Computed values

| crystal | case | functional | remark | result |
|---|---|---|---|---|
| aqueous-phase oxidation of the germanium–silicon bond in GeH₃-SiH₃ (a model cluster for SiGe) using H₂O₂ as the oxidant along with NH₃ | 3 extra explicit H2O, preassociated etchant at 1 mol/L, multistep oxidation | ωB97M-V/SMD//B3LYP-D4 | this method missed its lab check; the change with temperature is unreliable; ωB97M-V's barriers for Ge and SiGe are far above those from measured etch rates | Gibbs energy barrier at 80 °C (largest rise from the reactants or any minimum reached first) 91.8 kJ/mol; log10 of the Eyring rate per bond in s⁻¹ (80 °C, 1 mol/L of preassociated etchant) -0.7 |
| the aqueous cleavage of the Si-N bond of Si(NH2)(OH)2-NHSiH3 (a cluster model of silicon nitride) by HF2⁻ with NH4⁺ | 3 further explicit waters, etchant at 1 mol/L, its parts already together, associative path | ωB97M-V/SMD//B3LYP-D4 | this method missed its lab check; the change with temperature is unreliable; probably overstates the barrier, as another protonated group would leave first; ωB97M-V's Si-N barriers are far below those from measured etch rates | Gibbs energy barrier at 80 °C (largest rise from the reactants or any minimum reached first) 53.2 kJ/mol; log10 of the Eyring rate per bond in s⁻¹ (80 °C, 1 mol/L of preassociated etchant) 5.0 |
| oxidation of SiF₃-H at its Si-H bond by NH₃-containing aqueous H₂O₂ | 3 extra explicit H2O, preassociated etchant at 1 mol/L, multistep oxidation | ωB97M-V/SMD//B3LYP-D4 | this method missed its lab check; the change with temperature is unreliable; probably too high, as this functional overestimates saddles with a long O-O bond | Gibbs energy barrier at 80 °C (largest rise from the reactants or any minimum reached first, even off the path) 88.3 kJ/mol; log10 of the Eyring rate per bond in s⁻¹ (80 °C, 1 mol/L of preassociated etchant) -0.2 |
| aqueous-phase reaction in which HO₂⁻ oxidizes the Ge-Ge bond of the germanium model cluster GeH₂(GeH₃)-GeH₃ | microsolvated with 1 extra H2O, 1 mol·L⁻¹ etchant, oxidation in a single step | ωB97M-V/SMD//B3LYP-D4 | this method missed its lab check; the change with temperature is unreliable; with so few waters the barrier may be far off; ωB97M-V's barriers for Ge and SiGe are far above those from measured etch rates | Gibbs energy barrier at 80 °C (largest rise from the reactants or any minimum reached first) 121.4 kJ/mol; log10 of the Eyring rate per bond in s⁻¹ (80 °C, 1 mol/L of etchant) -5.1 |
| cleavage of the Sn–O bond by aqueous OH⁻ in the SnF₃-OSn(OH)₃ cluster model of SnO₂ | 3 additional explicit water molecules, 1 M etchant, hydrolysis | ωB97M-V/SMD//B3LYP-D4 | this method missed its lab check; the change with temperature is unreliable; the metal has fewer neighbors than in many solids, so may react far more easily than its film; the metal may hold too few waters; ωB97M-V's barriers on metals are below measured ones; forms with a further bridge, which can be much lower, were left out | Gibbs energy barrier at 80 °C (largest rise from the reactants or any minimum reached first) 69.9 kJ/mol; log10 of the Eyring rate per bond in s⁻¹ (80 °C, 1 mol/L of etchant) 2.5 |
| cleavage of the Si–O bond by aqueous F⁻ in the Si(OSiH₃)(OH)₂-OSiH₃ cluster model of SiO₂ | 4 additional explicit water molecules, 1 M etchant, associative mechanism | ωB97M-V/SMD//B3LYP-D4 | this method missed its lab check; the change with temperature is unreliable | Gibbs energy barrier at 80 °C (largest rise from the reactants or any minimum reached first) 71.6 kJ/mol; log10 of the Eyring rate per bond in s⁻¹ (80 °C, 1 mol/L of etchant) 2.3 |
| aqueous-phase oxidation of the silicon–germanium bond in SiH(GeH₃)(OH)-GeH₃ (a model cluster for SiGe) using H₂O₂ as the oxidant along with HF | 3 extra explicit H2O, preassociated etchant at 1 mol/L, multistep oxidation | ωB97M-V/SMD//B3LYP-D4 | this method missed its lab check; the change with temperature is unreliable; ωB97M-V's barriers for Ge and SiGe are far above those from measured etch rates | Gibbs energy barrier at 80 °C (largest rise from the reactants or any minimum reached first) 95.9 kJ/mol; log10 of the Eyring rate per bond in s⁻¹ (80 °C, 1 mol/L of preassociated etchant) -1.3 |
| aqueous cleavage of the Si-Si bond of SiF3-SiH2BH3⁻ (a cluster model of boron-doped silicon) by F⁻ | 3 additional explicit water molecules, 1 M etchant, associative mechanism | ωB97M-V/SMD//B3LYP-D4 | this method missed its lab check; the change with temperature is unreliable; continuum solvation is poor at so high a charge; a lower path may exist | Gibbs energy barrier at 80 °C (largest rise from the reactants or any minimum reached first) 144.1 kJ/mol; log10 of the Eyring rate per bond in s⁻¹ (80 °C, 1 mol/L of etchant) -8.5 |
| aqueous Si–N bond cleavage by H2O, assisted by H₃PO₄, in the hydrogen-rich nitride or polysilazane cluster model SiH(NH₂)₂-NHSiH₃ | 3 additional explicit water molecules, 1 M etchant, associative mechanism | ωB97M-V/SMD//B3LYP-D4 | this method missed its lab check; the change with temperature is unreliable; probably overstates the barrier, as another protonated group would leave first; another of the molecules may react from a side branch more easily; ωB97M-V's Si-N barriers are far below those from measured etch rates | Gibbs energy barrier at 80 °C (largest rise from the reactants or any minimum reached first) 54.0 kJ/mol; log10 of the Eyring rate per bond in s⁻¹ (80 °C, 1 mol/L of etchant) 4.9; Gibbs energy barrier at 160 °C (largest rise from the reactants or any minimum reached first) 57.1 kJ/mol; log10 of the Eyring rate per bond in s⁻¹ (160 °C, 1 mol/L of etchant) 6.1 |
| the aqueous cleavage of the Si-O bond of Si(OH)3-OB(OH)3⁻ (a cluster model of borosilicate glass) by H3PO4 with H3O⁺ | 3 further explicit waters, etchant at 1 mol/L, its parts already together, associative path | ωB97M-V/SMD//B3LYP-D4 | this method missed its lab check; the change with temperature is unreliable | Gibbs energy barrier at 80 °C (largest rise from the reactants or any minimum reached first) 57.8 kJ/mol; log10 of the Eyring rate per bond in s⁻¹ (80 °C, 1 mol/L of preassociated etchant) 4.3; Gibbs energy barrier at 160 °C (largest rise from the reactants or any minimum reached first) 60.0 kJ/mol; log10 of the Eyring rate per bond in s⁻¹ (160 °C, 1 mol/L of preassociated etchant) 5.7 |
| the aqueous cleavage of the Si-O bond of Si-OH at a bridgehead of the cage Si(OSiH2O)3SiH (a cluster model of SiO2) by acid hydrolysis with H3O⁺ | 3 further explicit waters, etchant at 1 mol/L, associative path | ωB97M-V/SMD//B3LYP-D4 | this method missed its lab check; the change with temperature is unreliable; probably too high, as the hydronium must stay beside the bond | Gibbs energy barrier at 80 °C (largest rise from the reactants or any minimum reached first) 95.2 kJ/mol; log10 of the Eyring rate per bond in s⁻¹ (80 °C, 1 mol/L of etchant) -1.2; Gibbs energy barrier at 160 °C (largest rise from the reactants or any minimum reached first) 111.8 kJ/mol; log10 of the Eyring rate per bond in s⁻¹ (160 °C, 1 mol/L of etchant) -0.5 |
| HF₂⁻ attack on the SiH(OH)-SiH₂ Si-Si bond of the ring SiH(OH)(SiH₂)₅ in water (cluster model of amorphous Si) | 3 additional explicit water molecules, 1 M etchant, associative mechanism | ωB97M-V/SMD//B3LYP-D4 | this method missed its lab check; the change with temperature is unreliable | Gibbs energy barrier at 80 °C (largest rise from the reactants or any minimum reached first) 62.0 kJ/mol; log10 of the Eyring rate per bond in s⁻¹ (80 °C, 1 mol/L of etchant) 3.7 |